Calculated properties

[r2SCAN+rVV10] NaAsF6 (space group R-3): density = 3.46 g/cm³, energy above competing phases = -187 meV/atom, cohesive energy = 3.81 eV/atom
[DFT (r2SCAN)] cubic intermetallic Zr3Au2Al (space group Fd-3m): density = 9.77 g/cm³, energy above competing phases = 70 meV/atom, cohesive energy = 5.11 eV/atom, states at Fermi level = 0.69 per eV per atom
[r2SCAN+rVV10] monoclinic Ag2CdSnSe3S (space group Pc): density = 5.59 g/cm³, energy above competing phases = 13 meV/atom, cohesive energy = 3.19 eV/atom
[DFT (r2SCAN)] tetragonal intermetallic Hf4IrAg (space group P4/mmm): density = 14.33 g/cm³, energy above competing phases = 53 meV/atom, states at Fermi level = 0.51 per eV per atom
[DFT (r2SCAN)] Y4ZrRh5 (space group P4/mmm): density = 8.18 g/cm³, energy above competing phases = 7 meV/atom, cohesive energy = 5.80 eV/atom, states at Fermi level = 0.51 per eV per atom
[r2SCAN+rVV10] monoclinic Be2Si2Sb3P (space group C2): density = 4.40 g/cm³, energy above competing phases = 67 meV/atom, cohesive energy = 3.71 eV/atom
[rev-vdW-DF2] hexagonal intermetallic SrGaSn (space group P63/mmc): density = 5.41 g/cm³, energy above competing phases = -21 meV/atom, states at Fermi level = 0.15 per eV per atom
[DFT (r2SCAN)] monoclinic silver tin antimonide AgSn2Sb3 (space group Cc): density = 5.76 g/cm³, energy above competing phases = 45 meV/atom, cohesive energy = 2.81 eV/atom, states at Fermi level = 0.05 per eV per atom
[r2SCAN+U] rhombohedral CsNiAsO4 (space group R-3): density = 4.75 g/cm³, energy above competing phases = -29 meV/atom
[DFT (r2SCAN)] SrGe2 (space group P-3m1): density = 5.07 g/cm³, energy above competing phases = -47 meV/atom, states at Fermi level = 0.09 per eV per atom
[DFT (r2SCAN)] tetragonal intermetallic NaLi2Ag2 (space group P4/mmm): density = 3.90 g/cm³, energy above competing phases = 122 meV/atom, cohesive energy = 2.01 eV/atom, states at Fermi level = 0.32 per eV per atom
[r2SCAN+rVV10] monoclinic Si2SeS (space group P21/m): density = 3.41 g/cm³, energy above competing phases = 259 meV/atom, cohesive energy = 4.07 eV/atom, states at Fermi level = 0.04 per eV per atom
[DFT (r2SCAN)] tetragonal cobalt silicide CoSi4 (space group I4/mmm): density = 4.08 g/cm³, energy above competing phases = 131 meV/atom, states at Fermi level = 0.22 per eV per atom
[OFR2] tetragonal intermetallic Rh4Pd5 (space group I4/mmm): density = 12.31 g/cm³, states at Fermi level = 1.97 per eV per atom
[DFT (r2SCAN)] Y6In2C (space group Fm-3m): density = 5.45 g/cm³, energy above competing phases = 16 meV/atom, cohesive energy = 4.66 eV/atom, states at Fermi level = 0.55 per eV per atom
[r2SCAN+rVV10] tetragonal calcium gallium telluride CaGa2Te4 (space group I422): density = 5.30 g/cm³, energy above competing phases = 40 meV/atom, cohesive energy = 3.40 eV/atom